First-principles data

| crystal | space group | case | functional | remark | highest Γ-point phonon frequency [1/cm] |
|---|---|---|---|---|---|
| D022 NbPd3 | I4/mmm | -0.5% biaxial strain in the (110) plane | GGA-PBEsol | without LO-TO splitting | 218 |
| MgCu intermetallic | P4/mmm, No. 123 | at the lattice parameters of MgNi | HSE06 hybrid DFT | without LO-TO splitting | 293 |